Computed values

K5AgO2Po [P4/mmm]; AK13; average ε∞ 2.877; directionally averaged long-wavelength refractive index 1.696
C4H4I2CdN2 [C2/c, #15]; DFT (LDA); reciprocal of the direction-averaged inverse hole effective mass 0.634 m_0
MoZrVTe6 (molybdenum zirconium vanadium telluride) [Cm, #8]; rVV10; volume 27.6 Å3/atom
CaVCrB6 (calcium vanadium chromium boride) [Imm2, #44]; DFT-HSE06; volume 9.3 Å3/atom
Nb4Sn3 [I4/mmm]; PET-OMat-S (machine-learned potential); min. optical phonon freq. at Γ (imag. as negative) 67.29 cm⁻¹
YScAl4N6 [Pm], +1.2% uniaxial strain along [001]; DFT-PBEsol; unit cell dimension a 5.250 Å; b 3.041 Å; unit-cell edge length c 7.534 Å; D_calc 4.498 g/cm3; average nearest-neighbor distance 2.096 Å; distance from aluminum to the closest atom in its first coordination shell 2.006 Å
CaCuO2 (calcium copper oxide) [Cmmm, #65], at 16 GPa; DFT-r2SCAN; volume 10.5 Å3/atom
cubic BaTiO3 [Pm-3m]; PET-MAD-S 1.6 (machine-learned potential); modulus of rigidity (Hill average) 114.5 GPa; Hill-averaged Young's modulus 280.3 GPa; elastic stiffness c11 302.1 GPa; elastic stiffness c12 103.0 GPa; elastic stiffness c44 125.7 GPa; Poisson's ratio νH in the Hill approximation 0.224; vs observed: Young's modulus = 120 GPa (cubic, ceramic, above Tc), C11 = 214 GPa (cubic), C12 = 140 GPa (cubic), C44 = 108 GPa (cubic, single crystal, paraelectric phase); BaTiO3 (P4mm): shear modulus = 37 GPa (298 K), Poisson's ratio = 0.34 (296 K)